First-principles data

bare W(110), reaction [C6H6N]* + TaCl5 → Cl* + [C6H6N]TaCl4* at a full inhibitor layer of aniline (bound by aniline → C6H6N* + ½ H2; 2.7 per nm²), 1.48 nm² cell / r2SCAN+rVV10 (remark: an unconfirmed saddle) / Ta–N distance between the reacting atoms in the transition state 3.61 Å / Ta–Cl distance between the reacting atoms in the transition state 2.96 Å / Cl–W distance between the reacting atoms in the transition state 3.52 Å / N–W distance between the reacting atoms in the transition state 2.34 Å